V_O in amorphous In-Ga-Sn-O (In:Ga:Sn = 4:1:1 at. ratio)
functional: DD-PBE0
remark: a learned potential made the glass; not checked against measurements; only 6 of 24 sites gave a value; in r2SCAN it would probably ionise first at most sites; a larger cell would probably lower r2SCAN's barrier at some sites
standard deviation over sites of the lowest single-hop barrier (charge 0, the vacancy moves): 0.99 eV